{"formula": "Be₂SnSiP₄", "sg": "I4̄, tetragonal", "xc": "HSE06", "net spin moment [μB per atom]": 0.00}
{"formula": "V₃Cr₃Si₂", "sg": "R32, rhombohedral", "xc": "r2SCAN", "net spin moment [μB per atom]": 0.00}
{"formula": "Ti₃PdZn₂", "sg": "P4mm, tetragonal", "xc": "PBEsol", "net spin moment [μB per atom]": 0.00}
{"formula": "ScCrC₂", "sg": "Pnma, orthorhombic", "xc": "PBEsol", "net spin moment [μB per atom]": 0.00}
{"formula": "HfRuB₂", "sg": "Pnma, orthorhombic", "xc": "r2SCAN", "net spin moment [μB per atom]": 0.00}
{"formula": "Nb4O5", "sg": "P42/nmc", "xc": "r²SCAN+rVV10", "net spin moment [μB per atom]": 0.00}
{"formula": "YbPd₃B", "sg": "Pm3̄m, cubic", "xc": "r²SCAN+rVV10", "net spin moment [μB per atom]": 0.00}
{"formula": "ScNbNi2Sn2", "sg": "I-42d", "xc": "r²SCAN+rVV10", "net spin moment [μB per atom]": 0.00}
{"formula": "MgHgZn₂Se₄", "sg": "I4̄2m, tetragonal", "xc": "r2SCAN", "net spin moment [μB per atom]": 0.00}
{"formula": "Lu₃Cu₃Ga₈", "sg": "Immm, orthorhombic", "xc": "r2SCAN", "net spin moment [μB per atom]": 0.00}
{"formula": "AgInW2O8", "sg": "P2/c", "xc": "HSE06", "net spin moment [μB per atom]": 0.00}
{"formula": "ScAuAl₂", "sg": "Cmcm, orthorhombic", "xc": "r²SCAN+rVV10", "net spin moment [μB per atom]": 0.00}
{"formula": "ferrous dititanate", "sg": "Cmcm, orthorhombic", "xc": "HSE06", "net spin moment [μB per atom]": 0.00}
{"formula": "InTeS₂", "sg": "R3̄m, rhombohedral", "xc": "r²SCAN+rVV10", "net spin moment [μB per atom]": 0.00}
{"formula": "Ba16YZr7O32", "sg": "P4/mmm", "xc": "r²SCAN0", "remark": "the magnetic order is undecided", "net spin moment [μB per atom]": 0.02}
{"formula": "AgHg₂GaS₄", "sg": "I4̄2m, tetragonal", "xc": "r²SCAN+rVV10", "net spin moment [μB per atom]": 0.00}
{"formula": "inverse spinel FeGa₂O₄", "sg": "Imma, orthorhombic", "xc": "HSE06", "net spin moment [μB per atom]": 0.00}
{"formula": "PbSi₃", "sg": "P4̄m2, tetragonal", "xc": "r²SCAN+rVV10", "net spin moment [μB per atom]": 0.00}
{"formula": "AgSi31", "sg": "Cm", "xc": "r2SCAN", "net spin moment [μB per atom]": 0.00}
{"formula": "Li4Zr3S8", "sg": "P4132", "xc": "r2SCAN", "net spin moment [μB per atom]": 0.00}
{"formula": "orthorhombic BaZn₂As₂", "xc": "r2SCAN", "net spin moment [μB per atom]": 0.00}
{"formula": "CdAl4O7", "sg": "C2/c", "xc": "r2SCAN", "net spin moment [μB per atom]": 0.00}
{"formula": "Cs₃OBr", "sg": "P6₃/mmc, hexagonal", "xc": "r²SCAN+rVV10", "net spin moment [μB per atom]": 0.00}
{"formula": "Hf₂ZrAlN", "sg": "Cmcm, orthorhombic", "xc": "r2SCAN", "net spin moment [μB per atom]": 0.00}
{"formula": "Tb₂TeSe₂", "sg": "Immm, orthorhombic", "xc": "r²SCAN+rVV10", "remark": "4f moments left out", "net spin moment [μB per atom]": 0.00}
{"formula": "Ca₂ZnGe₂", "sg": "C2/m, monoclinic", "xc": "r2SCAN", "net spin moment [μB per atom]": 0.00}
{"formula": "ScNb₂O₆", "sg": "P4₂/mnm, tetragonal", "xc": "r2SCAN", "net spin moment [μB per atom]": 0.00}
{"formula": "Cu₆VWSe₈", "sg": "F4̄3m, cubic", "xc": "r²SCAN+rVV10", "net spin moment [μB per atom]": 0.06}
{"formula": "SrMoN₂", "sg": "P6₃/mmc, hexagonal", "xc": "r2SCAN", "net spin moment [μB per atom]": 0.00}
{"formula": "Mn₉Co₈Al₁₈As", "sg": "C2/m, monoclinic", "xc": "r2SCAN", "net spin moment [μB per atom]": 0.64}
{"formula": "In15Ge16ReTe48", "sg": "C2", "xc": "r²SCAN+rVV10", "remark": "the magnetic order is undecided", "net spin moment [μB per atom]": 0.03}
{"formula": "GdSiBr", "sg": "P-3m1", "xc": "r²SCAN+rVV10", "net spin moment [μB per atom]": 0.00}